First-principles data

r2SCAN, with a core hole run on rhombohedral ordered Mg₀.₅Cd₀.₅O in No. 166, element: O finished: mean O 1s binding energy with a core hole = 527.90 eV, range of the O 1s binding energies over the sites = 0.00 eV